Within PBEsol on r²SCAN geometries, Nb impurity in Ni₂Si [Pnma, No. 62] (rich limits set by the pure elements or spontaneous vacancies, ignoring other compounds) (remark: the same calculation in r2SCAN missed its lab check) is found to have an equilibrium activation energy for diffusion by the Ni vacancy mechanism, relative to its most stable site (Ni-rich limit) of 3.77 eV and an equilibrium E_a for Ni-vacancy-assisted diffusion from the ground-state site, Si-rich of 1.86 eV. Ru impurity in NiSi₂ [Fm3̄m, No. 225] (rich limits set by the pure elements or spontaneous vacancies, ignoring other compounds) was studied in optB86b-vdW on r²SCAN geometries (remark: the same calculation in r2SCAN missed its lab check; this route is in doubt), where its equilibrium activation energy for diffusion by the Ni vacancy mechanism, relative to its most stable site (Ni-rich limit) equals 5.89 eV and its equilibrium E_a for Ni-vacancy-assisted diffusion from the ground-state site, Si-rich equals 4.88 eV. Os impurity in NiSi [Pnma, No. 62] (rich limits set by the pure elements or spontaneous vacancies, ignoring other compounds) was studied in optB86b-vdW on r²SCAN geometries (remark: the same calculation in r2SCAN missed its lab check), where its equilibrium activation energy for diffusion by the Ni vacancy mechanism, relative to its most stable site (Ni-rich limit) equals 4.88 eV and its equilibrium E_a for Ni-vacancy-assisted diffusion from the ground-state site, Si-rich equals 3.90 eV. Within PBEsol on r²SCAN geometries, Cr impurity in Ni₂Al₃ [P3̄m1, No. 164] (rich limits set by the pure elements or spontaneous vacancies, ignoring other compounds) (remark: the same calculation in r2SCAN missed its lab check; this route is in doubt) is found to have an equilibrium activation energy for diffusion by the Ni vacancy mechanism, relative to its most stable site (Ni-rich limit) of 5.57 eV, an equilibrium E_a for Al-vacancy-assisted diffusion from the ground-state site, Ni-rich of 2.67 eV, an equilibrium E_a for Ni-vacancy-assisted diffusion from the ground-state site, Al-rich of 2.50 eV and an equilibrium activation energy for diffusion by the Al vacancy mechanism, relative to its most stable site (Al-rich limit) of 4.78 eV.